Computed values

- monoclinic CoNiSi2(100) slab (P21), spin polarisation off: PBEsol work function 4.8 eV
- rhombohedral Rh3Zn4(3-2-12) slab (R-3): r2SCAN work function 4.7 eV
- NiIrGa2 (Fm-3m), (211) surface, no spin: r2SCAN+rVV10 work function 4.8 eV
- tetragonal Na14Tl(211) slab (P42/mnm): r2SCAN work function 2.5 eV